Calculated properties

LiBC2O6 in C2221 by r2SCAN meta-GGA => formation energy -1.8 eV atom⁻¹
YbHfRe4 in P-3m1, trigonal by r2SCAN meta-GGA => shear elastic modulus 70 GPa, Young's modulus 190 GPa
RbNiF4 in I4/mcm by r2SCAN meta-GGA => theoretical density 4.34 g/cm3, signed distance to the hull of all other phases (positive above) 43 meV per atom, cohesive energy of the solid 3.88 eV atom⁻¹, DOS at EF 0.12 per eV per atom
BaPtTl2 in R-3m, rhombohedral by r²SCAN+rVV10 => magnetic moment 0.0 μ_B/atom